Computed values

compound; space group; theory; result
CsRbTcO4; P21/m; r2SCAN; "5p-projected electron count per Cs site in the occupied bands 5.9; normalized first moment of the occupied Cs 5p projected density of states about the VBM -9.19 eV; 4p-projected electron count per Rb site in the occupied bands 6.0; normalized first moment of the occupied Rb 4p projected density of states about the VBM -11.80 eV; 4d-projected electron count per Tc site in the occupied bands 4.5; normalized first moment of the occupied Tc 4d projected density of states about the VBM -6.52 eV"
Mg2MnO4; Cmmm, no. 65; r2SCAN+U; spacing between the uppermost valence band and the next one of like spin 0.00 eV
La2ScPt3Sn4; P-4m2; r2SCAN; "PDOS(E_F) of lanthanum 5d orbitals per eV per atom of La 0.43; PDOS(E_F) of lanthanum 4f orbitals per eV per atom of La 0.085; PDOS(E_F) of scandium 3d orbitals per eV per atom of Sc 0.68; PDOS(E_F) of platinum 5d orbitals per eV per atom of Pt 0.23; PDOS(E_F) of tin 5s orbitals per eV per atom of Sn 0.046; PDOS(E_F) of tin 5p orbitals per eV per atom of Sn 0.28"
Zr6MnAu; I4/mmm, no. 139; r2SCAN; calculated VBM–CBM gap 0.00 eV
KYFeCl6; C2, no. 5; r2SCAN+U+rVV10; "hull distance 27 meV atom⁻¹; mass density 2.58 g/cc"
KBaAu2H6; C2/c, no. 15; HSE06; calculated VBM–CBM gap 0.00 eV
Y2SnSe; I41/amd; r2SCAN+rVV10; "bare Drude plasma energy 2.14 eV; ħω of the lowest plasmon 15.16 eV; α_s (opaque sample) 58 %; luminous transmittance of a 10 nm thick film 37 %; width of the energy range where the principal components of Re ε differ in sign 0.00 eV; average interband contribution to Im(ε) in the 800–2500 nm range 16"
FeNiGe4; I4/mcm, no. 140; r2SCAN; cell volume per atom 14.4 Å³ per atom